DFT results

HfZr3N2 (hafnium zirconium nitride) (Amm2, no. 38) by DFT (r2SCAN) => net magnetic moment 0.00 μB/atom
stannite-type Cu2CdSiTe4 by HSE06 with spin-orbit coupling where it matters, at 300 K => density-of-states mass of the holes in HSE06 0.66 mₑ
InMoS2 (indium molybdenum sulfide) (P-6m2, no. 187) by DFT (r2SCAN) => density 5.57 g/cm³, cohesive energy 4.16 eV/atom, states at Fermi level 0.503 per eV per atom
Al2BiAs (P-4m2) by HSE06 with spin-orbit coupling where it matters, at 300 K => density-of-states mass of the holes in HSE06 0.15 mₑ
Sc4SeS3 (Cmmm, no. 65), Be_i center by DFT (r2SCAN) => binding energy of one added Be atom -3.28 eV, volume that one added Be atom takes up 9.8 Å³, change of the cell's net moment with one Be atom added 0.00 μB
barite-type BaSeO4 by DFT (r2SCAN) => formation energy -1.88 eV/atom; vs measured: formation enthalpy = -280 kcal/mol (298 K)
Ag2CdSiO4 (I-4, no. 82) by DFT (r2SCAN) => formation energy -1.46 eV/atom
Sr8MgMn3Ge8O4S24 (I-4, no. 82) by DFT (r2SCAN) (remark: the magnetic order is undecided) => largest atomic moment 4.19 μB, magnetisation 0.05 T, lead of parallel spins over the best other order -8 meV per magnetic atom
Ta7S12 (tantalum sulfide) (C2/m, no. 12), (001) facet by r2SCAN+rVV10 => work function 6.02 eV
Bi2Ru2O7 (Fd-3m), (331) surface by DFT (r2SCAN) => surface energy 0.93 J/m2
Sc2ZrN3 (scandium zirconium nitride) (Immm, no. 71), Ne_i center by DFT (r2SCAN) => binding energy of one added Ne atom -6.79 eV, volume that one added Ne atom takes up 13.6 Å³, change of the cell's net moment with one Ne atom added 0.00 μB
GdIr intermetallic (Cmcm, no. 63) by DFT (r2SCAN) => bulk modulus 107 GPa
TcP3 (technetium phosphide) (Pnma, no. 62) by hybrid DFT (HSE06) => calculated band gap 0.96 eV
TaVO5 (tantalum vanadium oxide) (Pnma, no. 62) by hybrid DFT (HSE06) => calculated band gap 3.65 eV
LiPt2Te3 (lithium platinum telluride) (P-3m1, no. 164) by r2SCAN+rVV10 => shear modulus 18 GPa, Young's modulus 47 GPa
Ca6Al2O (C2/m), (31-1) surface by DFT (r2SCAN) => surface energy 0.60 J/m2